r²SCAN gives one F atom replacing one O atom in a-InGaZnO4 cooled at a rate of 3 K ps⁻¹ (averaged across sites) (remark: a learned potential made the glass; not checked against measurements; a lower hop is often missed; one hop doesn't show how mobile it is) a lowest energy barrier for one F jump between sites at charge state +1 of 1.61 eV.